{"formula": "Ag1 La1 Mg6", "sg": "Amm2, orthorhombic", "case": "at 1.5 GPa", "xc": "PW91", "remark": "doubtful", "density of states at the Fermi level [states/eV per atom]": 0.393}
{"formula": "Mg2 O5 Zn3", "sg": "R3m, rhombohedral", "case": "(0001) biaxial strain, ε = +0.8%", "xc": "PET-OMat-S (machine-learned potential)", "energy relative to the unstrained cell [meV/atom]": 1.163, "mean in-plane stress, positive in tension [GPa]": 1.874}
{"formula": "Mg1 O2 Pb1", "sg": "P4mm, tetragonal", "xc": "PBE+D3(BJ)", "volume [Å³/atom]": 16.8}
{"formula": "Hf1 S4 Sn1", "sg": "P-3m1, trigonal", "xc": "LDA", "hole mass (harmonic mean over directions) [m_e]": 0.666}